Within ωB97X-D3(BJ), the reactant complex of the gas-phase protolysis TaH3Cp2 + HI → TaH2Cp2I + H2 (singlet state) is found to have a S − ΣS(free reactants) at 298 K, 1 bar of -136.7 J/(mol K) and a Hirshfeld group charge Q of the atoms originating from the first reactant of 0.10 e.
Within ωB97X-D3(BJ), the product complex of the gas-phase ligand exchange Ni(dmap)2 + SiH(CH3)3 → NiH(dmap) + Si(CH3)3(OCH(CH2N(CH3)2)(CH3)) (singlet; dmap: 1-dimethylamino-2-propoxide) is found to have a S − ΣS(free reactants) at 298 K, 1 bar of -175.9 J/(mol K) and a Hirshfeld group charge Q of the atoms originating from the first reactant of 0.00 e.